1. Ti6N in P-31m, neutral N vacancy, 28 atoms per supercell: DFT-HSE06 mean density of states in a window of roughly ±0.4 eV centred on EF 0.488 states/eV per atom
2. Hf2TiGeO8 in Pmmm, Zr replacing Ti, 1 of 4 replaced: DFT-HSE06 computed largest spacing between adjacent energy levels near the Fermi level 3.498 eV, computed energy of the lowest unoccupied state relative to the highest occupied state 3.498 eV
3. TiV3 in P4/nmm, (100) surface, 6.0 Å film: DFT-HSE06 E_vac − EF 3.5 eV
4. cubic Si3N4: DFT (LDA) (remark: doubtful) harmonic mean of the directional hole effective masses 0.760 mₑ
5. Mg5RhIn2 in Amm2: PBEsol+DMFT largest lasting magnetic moment of any d shell in the paramagnetic regime 0.048 Bohr magnetons, maximum short-time (τ = 0) d-shell moment 1.042 Bohr magnetons, m*/m_band 1.032
6. SrNiCuGa in R3m, Ca replacing Sr, 1 of 8 replaced: DFT-HSE06 mean density of states in a window of roughly ±0.4 eV centred on EF 0.406 states/eV per atom
7. LaCrAs2(11-20) surface in R-3m, 6.0 Å thick: DFT-HSE06 E_vac − EF 3.7 eV
8. Hf2Zr3S7Se3 in Cm, sheet, 2 layers: HSE06+D3 computed band-gap energy 1.5 eV
9. HfGeN2O in Cm, Si replacing N (next to 2 Ge and 1 Hf), 1 of 14 replaced: DFT-r2SCAN net μ_spin per cell 1 Bohr magnetons, largest local magnetic moment (spin contribution) 0.352 Bohr magnetons
10. Rb3K2LiBi2 in R-3m: DFT-r2SCAN G_VRH 5.46 GPa, E_VRH 14.20 GPa, second-order elastic constant C11 25.78 GPa, second-order elastic constant C12 8.67 GPa, second-order elastic constant C13 2.07 GPa, second-order elastic constant C33 29.15 GPa
11. PbB2ZrO6 in R-3, neutral O vacancy, 30 atoms per supercell: HISS computed largest spacing between adjacent energy levels near the Fermi level 3.484 eV, computed energy of the lowest unoccupied state relative to the highest occupied state 3.484 eV
12. TaSi2C3 in Cm: DFT-PBEsol mean density of states in a window of roughly ±0.4 eV centred on EF 0.272 states/eV per atom
13. Sc2RuNi in P4/mmm, Cu substituting for Ni, 1 in 8: N12 mean density of states in a window of roughly ±0.4 eV centred on EF 0.482 states/eV per atom
14. VNbO4 in P-42_1m, H replacing O (next to 2 Nb and 1 V), doped with 12.5% hydrogen: DFT-PBEsol mean density of states in a window of roughly ±0.4 eV centred on EF 0.412 states/eV per atom, spin polarization near the Fermi level 41.95 %, net μ_spin per cell 4.989 Bohr magnetons, largest local magnetic moment (spin contribution) 1.921 Bohr magnetons
15. Mg3Pt12Bi in P4/mmm, Ag replacing Pt (site 3 of 5), 1 of 24 replaced: DFT-PBEsol ΔE_sub 0.5 eV
16. HfS2 in R-3m: mTASK electron band mass 0.53 mₑ